Simulation summary

GGA-PBEsol predicts that a Ge adatom on Al(100) (remark: not checked against measurements) has an atomic adsorption energy with respect to the isolated atom (negative means binding) of -4.488 eV.

r2SCAN+rVV10 predicts that an Au adatom on Ag(110) (remark: this method missed its lab check on metal adatoms) has an atomic adsorption energy with respect to the isolated atom (negative means binding) of -3.724 eV.

HSE06+D3(BJ)//r2SCAN+rVV10 predicts that a lone vanadium adatom on monolayer MoSe2 (remark: the same calculation in r2SCAN+rVV10 missed its lab check on metal adatoms) has an atomic adsorption energy with respect to the isolated atom (negative means binding) of -1.755 eV.

r2SCAN+rVV10 predicts that a single Sb adatom on Rh(110) (remark: not checked against measurements; the slab's magnetism may be an artefact) has an atomic adsorption energy with respect to the isolated atom (negative means binding) of -5.396 eV.